Calculated properties

compound  space group  case  theory  result
RuRhAl2 (1 1 0)  P4/mmm  8.4 Å film  DFT-PBEsol  mean distance to the nearest neighbour 2.544 Å; distance between the film's outermost nuclei 6.285 Å; shortest distance between two atoms 2.517 Å
CuZnAsBr  R3m  two-dimensional (2D) nanosheet, 2 layers  PBE+D3(BJ)  mean distance to the nearest neighbour 2.420 Å; height between the outermost atoms 10.84 Å; mean spacing of the layers 7.010 Å
GeSiC (11-20)  P3m1  4.9 Å film  DFT-PBEsol  mean distance to the nearest neighbour 1.962 Å; distance between the film's outermost nuclei 4.693 Å; shortest distance between two atoms 1.814 Å
MoFe3 (0001)  P6_3/mmc  6.1 Å film  DFT-PBEsol  mean distance to the nearest neighbour 2.473 Å; distance between the film's outermost nuclei 4.072 Å; shortest distance between two atoms 2.441 Å
ordered Hg0.5Zn0.5Se0.5Te0.5 (11-20)  P3m1  4.3 Å film  DFT-PBEsol  mean distance to the nearest neighbour 2.468 Å; distance between the film's outermost nuclei 2.615 Å; shortest distance between two atoms 2.376 Å
AlAs  -  thin (110)-oriented layer, about 12 Å thick, with N for the outermost As  DFT-r2SCAN  mean distance to the nearest neighbour 2.192 Å; height between the outermost atoms 8.620 Å; distance from a replaced site to the nearest atom of the rest of the film 1.857 Å
AlCu (1 0 0)  C2/m  17.3 Å film  DFT-PBE  mean distance to the nearest neighbour 2.582 Å; distance between the film's outermost nuclei 15.15 Å; shortest distance between two atoms 2.569 Å
θ-Al2Cu (1 0 1)  I4/mcm  7.5 Å film  DFT-PBEsol  mean distance to the nearest neighbour 2.490 Å; distance between the film's outermost nuclei 6.203 Å; shortest distance between two atoms 2.433 Å
ordered Hf0.5Ti0.5Ge (0 1 0)  Amm2  5.7 Å film  DFT-PBEsol  mean distance to the nearest neighbour 2.656 Å; distance between the film's outermost nuclei 4.117 Å; shortest distance between two atoms 2.593 Å
SnPt3S8  P-3m1  two-dimensional (2D) nanosheet, 2 layers  PBE+D3(BJ)  mean distance to the nearest neighbour 2.412 Å; height between the outermost atoms 7.672 Å; mean spacing of the layers 5.045 Å
GeSiCSn (11-20)  R3m  7.4 Å film  DFT-PBEsol  mean distance to the nearest neighbour 2.048 Å; distance between the film's outermost nuclei 6.745 Å; shortest distance between two atoms 1.789 Å
CdZnSSe  R3m  (11-20) surface, 8.1 Å film  DFT-PBEsol  mean distance to the nearest neighbour 2.362 Å; distance between the film's outermost nuclei 6.559 Å; shortest distance between two atoms 2.251 Å
orthorhombic MgSiN2 (0 1 0)  -  9.7 Å film  DFT-PBE  mean distance to the nearest neighbour 1.800 Å; distance between the film's outermost nuclei 8.495 Å; shortest distance between two atoms 1.647 Å
NbMo2CN2 (11-20)  P3m1  7.3 Å film  DFT-PBE  mean distance to the nearest neighbour 2.099 Å; distance between the film's outermost nuclei 5.826 Å; shortest distance between two atoms 2.007 Å
WMo2  Fmmm  (001) surface, 6.7 Å film  DFT-PBEsol  mean distance to the nearest neighbour 2.656 Å; distance between the film's outermost nuclei 4.286 Å; shortest distance between two atoms 2.656 Å
TiSiO4  Cmmm  (010) surface, 6.3 Å film  DFT-r2SCAN  mean distance to the nearest neighbour 1.778 Å; distance between the film's outermost nuclei 5.686 Å; shortest distance between two atoms 1.680 Å
B2 PdCu (1 1 0)  -  18.8 Å film  DFT-PBEsol  mean distance to the nearest neighbour 2.556 Å; distance between the film's outermost nuclei 16.72 Å; shortest distance between two atoms 2.539 Å
Al4As3F3 (0 1 0)  Cm  5.9 Å film  DFT-PBE  mean distance to the nearest neighbour 2.068 Å; distance between the film's outermost nuclei 4.957 Å; shortest distance between two atoms 1.687 Å
ordered NbAs1.5P0.5 (0 1 0)  Cm  5.0 Å film  DFT-r2SCAN  mean distance to the nearest neighbour 2.493 Å; distance between the film's outermost nuclei 3.798 Å; shortest distance between two atoms 2.252 Å
BaTaS3 (10-10)  P6_3/mmc  6.0 Å film  DFT-PBE  mean distance to the nearest neighbour 2.627 Å; distance between the film's outermost nuclei 4.043 Å; shortest distance between two atoms 2.478 Å
In2CTe (11-20)  R3m  7.9 Å film  DFT-PBEsol  mean distance to the nearest neighbour 2.322 Å; distance between the film's outermost nuclei 6.868 Å; shortest distance between two atoms 2.112 Å
LuYPCl (11-20)  R3m  3.9 Å film  DFT-PBEsol  mean distance to the nearest neighbour 2.587 Å; distance between the film's outermost nuclei 2.774 Å; shortest distance between two atoms 2.562 Å
Cd2PI (11-20)  R3m  4.3 Å film  DFT-PBEsol  mean distance to the nearest neighbour 2.539 Å; distance between the film's outermost nuclei 3.029 Å; shortest distance between two atoms 2.440 Å
ordered Hf0.25Zr0.75 (0001)  P6_3/mmc  10.2 Å film  DFT-PBEsol  mean distance to the nearest neighbour 3.006 Å; distance between the film's outermost nuclei 7.436 Å; shortest distance between two atoms 3.004 Å